gaseous B(allyl)Me2, name: (allyl)dimethylborane / binary-encounter-Bethe (BEB) theory on G0W0 levels//ωB97X-D3(BJ) (remark: not checked against measurements) / electron-impact total ionization cross section (TICS) at 10 eV 0.0872 Å² / electron-impact total ionization cross section (TICS) at 12 eV 0.529 Å² / electron-impact total ionization cross section (TICS) at 15 eV 2.10 Å² / electron-impact total ionization cross section (TICS) at 20 eV 6.01 Å² / electron-impact total ionization cross section (TICS) at 30 eV 11.6 Å² / electron-impact total ionization cross section (TICS) at 50 eV 15.9 Å²
gaseous TeMeBr, name: bromo(methyl)tellurium / binary-encounter-Bethe (BEB) theory on G0W0 levels//ωB97X-D3(BJ) (remark: not checked against measurements) / electron-impact total ionization cross section (TICS) at 10 eV 0.627 Å² / electron-impact total ionization cross section (TICS) at 12 eV 1.65 Å² / electron-impact total ionization cross section (TICS) at 15 eV 3.83 Å² / electron-impact total ionization cross section (TICS) at 20 eV 7.08 Å² / electron-impact total ionization cross section (TICS) at 30 eV 11.0 Å² / electron-impact total ionization cross section (TICS) at 50 eV 13.3 Å²
gaseous Pd(OH)2, name: dihydroxopalladium / binary-encounter-Bethe (BEB) theory on G0W0 levels//ωB97X-D3(BJ) (remark: not checked against measurements) / electron-impact total ionization cross section (TICS) at 10 eV 0.000119 Å² / electron-impact total ionization cross section (TICS) at 12 eV 0.354 Å² / electron-impact total ionization cross section (TICS) at 15 eV 1.59 Å² / electron-impact total ionization cross section (TICS) at 20 eV 3.76 Å² / electron-impact total ionization cross section (TICS) at 30 eV 6.71 Å² / electron-impact total ionization cross section (TICS) at 50 eV 9.37 Å²
gaseous GeCl2I, name: dichloroiodogermyl radical / binary-encounter-Bethe (BEB) theory on G0W0 levels//ωB97X-D3(BJ) (remark: not checked against measurements) / electron-impact total ionization cross section (TICS) at 10 eV 0.0750 Å² / electron-impact total ionization cross section (TICS) at 12 eV 0.842 Å² / electron-impact total ionization cross section (TICS) at 15 eV 3.39 Å² / electron-impact total ionization cross section (TICS) at 20 eV 7.41 Å² / electron-impact total ionization cross section (TICS) at 30 eV 12.3 Å² / electron-impact total ionization cross section (TICS) at 50 eV 15.4 Å²
gaseous SeCl(NMe2), name: chloro(dimethylamido)selenium / binary-encounter-Bethe (BEB) theory on G0W0 levels//ωB97X-D3(BJ) (remark: not checked against measurements) / electron-impact total ionization cross section (TICS) at 10 eV 0.291 Å² / electron-impact total ionization cross section (TICS) at 12 eV 1.07 Å² / electron-impact total ionization cross section (TICS) at 15 eV 2.99 Å² / electron-impact total ionization cross section (TICS) at 20 eV 6.66 Å² / electron-impact total ionization cross section (TICS) at 30 eV 11.7 Å² / electron-impact total ionization cross section (TICS) at 50 eV 15.6 Å²
gaseous InCl(NH2), name: amidochloroindium / binary-encounter-Bethe (BEB) theory on G0W0 levels//ωB97X-D3(BJ) (remark: not checked against measurements) / electron-impact total ionization cross section (TICS) at 10 eV 0.157 Å² / electron-impact total ionization cross section (TICS) at 12 eV 0.768 Å² / electron-impact total ionization cross section (TICS) at 15 eV 2.34 Å² / electron-impact total ionization cross section (TICS) at 20 eV 4.75 Å² / electron-impact total ionization cross section (TICS) at 30 eV 7.82 Å² / electron-impact total ionization cross section (TICS) at 50 eV 10.4 Å²
gaseous GaH2(OtBu), name: (tert-butoxo)dihydridogallium / binary-encounter-Bethe (BEB) theory on Hartree-Fock orbitals with an ωB97M-V threshold (remark: not checked against measurements) / electron-impact total ionization cross section (TICS) at 10 eV 0.0215 Å²
gaseous RuCpH(CO)2, name: dicarbonyl(cyclopentadienyl)hydridoruthenium / binary-encounter-Bethe (BEB) theory on G0W0 levels//ωB97X-D3(BJ) (remark: not checked against measurements) / electron-impact total ionization cross section (TICS) at 10 eV 0.470 Å² / electron-impact total ionization cross section (TICS) at 12 eV 1.70 Å² / electron-impact total ionization cross section (TICS) at 15 eV 3.88 Å² / electron-impact total ionization cross section (TICS) at 20 eV 8.76 Å² / electron-impact total ionization cross section (TICS) at 30 eV 16.1 Å² / electron-impact total ionization cross section (TICS) at 50 eV 22.4 Å²
gaseous Ti(OMe)3(OSiMe3), name: trimethoxo(trimethylsiloxo)titanium / binary-encounter-Bethe (BEB) theory on Hartree-Fock orbitals with an ωB97M-V threshold (remark: not checked against measurements) / electron-impact total ionization cross section (TICS) at 10 eV 0.0867 Å² / electron-impact total ionization cross section (TICS) at 12 eV 0.631 Å² / electron-impact total ionization cross section (TICS) at 15 eV 2.62 Å² / electron-impact total ionization cross section (TICS) at 20 eV 8.47 Å² / electron-impact total ionization cross section (TICS) at 30 eV 17.8 Å² / electron-impact total ionization cross section (TICS) at 50 eV 26.1 Å²
gaseous CuCl(PMe3), name: chloro(trimethylphosphine)copper / binary-encounter-Bethe (BEB) theory on G0W0 levels//ωB97X-D3(BJ) (remark: not checked against measurements) / electron-impact total ionization cross section (TICS) at 10 eV 0.263 Å² / electron-impact total ionization cross section (TICS) at 12 eV 1.18 Å² / electron-impact total ionization cross section (TICS) at 15 eV 2.94 Å² / electron-impact total ionization cross section (TICS) at 20 eV 6.87 Å² / electron-impact total ionization cross section (TICS) at 30 eV 12.9 Å² / electron-impact total ionization cross section (TICS) at 50 eV 18.1 Å²
gaseous NiCl2(py), name: dichloro(pyridine)nickel / binary-encounter-Bethe (BEB) theory on Hartree-Fock orbitals with an ωB97M-V threshold (remark: not checked against measurements) / electron-impact total ionization cross section (TICS) at 10 eV 0.00620 Å²
gaseous MoH(CO), name: carbonylhydridomolybdenum / binary-encounter-Bethe (BEB) theory on G0W0 levels//ωB97X-D3(BJ) (remark: not checked against measurements) / electron-impact total ionization cross section (TICS) at 10 eV 0.584 Å² / electron-impact total ionization cross section (TICS) at 12 eV 1.71 Å² / electron-impact total ionization cross section (TICS) at 15 eV 3.16 Å² / electron-impact total ionization cross section (TICS) at 20 eV 5.15 Å² / electron-impact total ionization cross section (TICS) at 30 eV 7.74 Å² / electron-impact total ionization cross section (TICS) at 50 eV 9.53 Å²
gaseous NbFCl3, name: trichlorofluoroniobium / binary-encounter-Bethe (BEB) theory on G0W0 levels//ωB97X-D3(BJ) (remark: not checked against measurements) / electron-impact total ionization cross section (TICS) at 10 eV 0.130 Å² / electron-impact total ionization cross section (TICS) at 12 eV 0.282 Å² / electron-impact total ionization cross section (TICS) at 15 eV 1.92 Å² / electron-impact total ionization cross section (TICS) at 20 eV 5.63 Å² / electron-impact total ionization cross section (TICS) at 30 eV 10.6 Å² / electron-impact total ionization cross section (TICS) at 50 eV 14.6 Å²
gaseous SeMe(NCO), name: (isocyanato)(methyl)selenium / binary-encounter-Bethe (BEB) theory on G0W0 levels//ωB97X-D3(BJ) (remark: not checked against measurements) / electron-impact total ionization cross section (TICS) at 10 eV 0.246 Å² / electron-impact total ionization cross section (TICS) at 12 eV 0.722 Å² / electron-impact total ionization cross section (TICS) at 15 eV 1.82 Å² / electron-impact total ionization cross section (TICS) at 20 eV 4.29 Å² / electron-impact total ionization cross section (TICS) at 30 eV 7.99 Å² / electron-impact total ionization cross section (TICS) at 50 eV 11.1 Å²
gaseous InFI, name: fluoroiodoindium / binary-encounter-Bethe (BEB) theory on G0W0 levels//ωB97X-D3(BJ) (remark: not checked against measurements) / electron-impact total ionization cross section (TICS) at 10 eV 0.0995 Å² / electron-impact total ionization cross section (TICS) at 12 eV 0.988 Å² / electron-impact total ionization cross section (TICS) at 15 eV 2.63 Å² / electron-impact total ionization cross section (TICS) at 20 eV 5.00 Å² / electron-impact total ionization cross section (TICS) at 30 eV 7.90 Å² / electron-impact total ionization cross section (TICS) at 50 eV 10.2 Å²
gaseous WPhCl5, name: pentachloro(phenyl)tungsten / binary-encounter-Bethe (BEB) theory on G0W0 levels//ωB97X-D3(BJ) (remark: not checked against measurements) / electron-impact total ionization cross section (TICS) at 10 eV 0.205 Å² / electron-impact total ionization cross section (TICS) at 12 eV 1.51 Å² / electron-impact total ionization cross section (TICS) at 15 eV 6.03 Å² / electron-impact total ionization cross section (TICS) at 20 eV 14.7 Å² / electron-impact total ionization cross section (TICS) at 30 eV 26.3 Å² / electron-impact total ionization cross section (TICS) at 50 eV 35.1 Å²